gaseous InH3(NHMe2), name: (dimethylamine)trihydridoindium | ωB97M-V without VV10//ωB97X-D3(BJ) (remark: not checked against measurements) | mean electronic polarisability at zero frequency: 11.7 Å^3